Simulation summary

DFT (LDA) gives tetragonal InGaAlBP₄ in No. 82 (remark: doubtful: it includes the strain energy of another functional's geometry) a mixing energy relative to Ga₂AlBP₄ and In₂AlBP₄ in the I4̄2m structure of 4.243 meV per atom.